When Cu2GeS3 (P31m, no. 157) is calculated with PET-OMat-S (machine-learned potential), the ΔEf is -0.2 eV atom⁻¹. Measurements on Cu2GeS3 (Cc) find a formation enthalpy of -213.7 kJ/mol (298 K, EMF).